Computed values

formula, case, method, remark, result
amorphous InGaZnO4 with a low mass density of 5.24 g cm⁻³, "O atom (bonded to 1 In and 2 Ga; 3.87 Å from the defect) at interstitial H (charge -1; as a hydroxyl; nearest metals Zn at 2.5 Å, In at 2.7 Å, In at 2.7 Å, Zn at 3.1 Å and In at 3.3 Å)", LAK on r²SCAN geometries, "such values missed their lab check; a learned potential made the glass; it may ionize in a larger cell; metals trap two of the electrons, and in HSE06 such forms are almost never as stable as charge +1; includes a lasting rearrangement of the glass", quadrupole coupling C_Q of ¹⁷O 4.54 MHz
a-GaZnO (Ga:Zn = 1:1), "O atom (bonded to 2 Ga and 1 Zn at 1.84 to 1.95 Å) (the lower in coupling of 2 such), defect-free, melt-quenched sample 2", LAK on r²SCAN geometries, such values missed their lab check; a learned potential made the glass, quadrupole coupling C_Q of ¹⁷O 4.60 MHz
amorphous In-Ga-Zn oxide (In:Ga:Zn = 4:2:3), "O atom (bonded to 2 In and 2 Zn at 1.95 to 2.52 Å), defect-free, quenched sample 4", r²SCAN with semicore states, such values missed their lab check; a learned potential made the glass, quadrupole coupling C_Q of ¹⁷O 2.54 MHz
a-InZnO (In:Zn = 5:1), "O atom (bonded to 3 In; 2.92 Å from the defect) (the higher in coupling of 2 such) at interstitial H (charge -1; as H on metal; nearest metals In at 1.8 Å, In at 2.6 Å, In at 2.7 Å, In at 3.0 Å and In at 3.1 Å)", LAK on r²SCAN geometries, such values missed their lab check; a learned potential made the glass; usually not the lowest form at this charge, quadrupole coupling C_Q of ¹⁷O 4.27 MHz
a-InGaO (In:Ga = 1:1), "O atom (neighbours Ga at 1.89 Å (which has 4 O), In at 2.05 Å (4 O), In at 2.10 Å (5 O); 2.53 Å from the defect) at an O vacancy (charge +2; the missing O was bonded to 3 In and 1 Ga; nearest metals In at 2.2 Å, Ga at 2.3 Å, In at 2.5 Å, In at 2.6 Å and Ga at 3.8 Å)", LAK on r²SCAN geometries, such values missed their lab check; a learned potential made the glass, quadrupole coupling C_Q of ¹⁷O 5.73 MHz; field-gradient asymmetry η 0.50
Ga2O3 in the amorphous state, "O atom (bonded to 3 Ga; 2.85 Å from the defect) at an O vacancy holding one H (charge -1; as H on metal; the missing O was bonded to 3 Ga; nearest metals Ga at 1.8 Å, Ga at 1.9 Å, Ga at 2.4 Å, Ga at 3.3 Å and Ga at 3.6 Å)", HSE06 on r²SCAN geometries, "such values missed their lab check; a learned potential made the glass; metals trap two of the electrons, and in HSE06 such forms are almost never as stable as charge +1", quadrupole coupling C_Q of ¹⁷O 5.13 MHz
amorphous InGaZnO_x (In/Ga/Zn molar ratio 3/1/2), "O atom (bonded to 1 In and 2 Ga; 3.59 Å from the defect) at interstitial H (charge -1; as a hydroxyl; nearest metals Ga at 2.5 Å, In at 2.8 Å, Zn at 2.8 Å, Zn at 3.2 Å and Ga at 3.3 Å)", r²SCAN, "such values missed their lab check; a learned potential made the glass; it may ionize in a larger cell; metals trap two of the electrons, and in HSE06 such forms are almost never as stable as charge +1", quadrupole coupling C_Q of ¹⁷O 3.94 MHz; field-gradient asymmetry η 0.42
amorphous In-Ga-Zn oxide (In:Ga:Zn = 1:3:2), "O atom (bonded to 1 In and 3 Zn; 3.01 Å from the defect) at interstitial H (charge -1; as H on metal; nearest metals Ga at 1.6 Å, Ga at 2.5 Å, Zn at 2.8 Å, Zn at 2.9 Å and Zn at 3.4 Å)", LAK on r²SCAN geometries, such values missed their lab check; a learned potential made the glass; usually not the lowest form at this charge; includes a lasting rearrangement of the glass, quadrupole coupling C_Q of ¹⁷O -2.73 MHz